In2Al4AsSb5 (space group P1), Zn substituting for In (next to 1 As and 3 Sb), 1 in 4 by r²SCAN => lattice constant a 4.277 Å, lattice constant b 7.236 Å, lattice constant c 11.61 Å, mean distance from the doped site to its 4 nearest neighbours 2.628 Å, change in volume per atom -2.060 %